Calculations on a surface C atom (bonded to 3 Si, and to Si of the adsorbate; level with the adsorbate-free surface's top heavy atom) beside reacted SiH4 (split into SiH3 (on C) and H (on Si)) on unterminated 4H-SiC(11-20) surface (coverage 0.93 per nm²) with r2SCAN+rVV10 (remark: other products may be lower) yield a shortest C–Si bond length of 1.84 angstrom, a longest C–Si bond of 1.93 angstrom and a distance from surface C to the bonded Si atom of the adsorbate of 1.84 angstrom.